First-principles data

With HISS, we obtain for a Si vacancy near the interface of pseudomorphic Ge on Si(001) (4.8 Å into the Si from interface 1, at a site bonded to 4 Si) (remark: one site in one model; the same calculation in HSE06 missed its lab check) an ε(-1/-2) − E_VBM, Ge of 0.16 eV.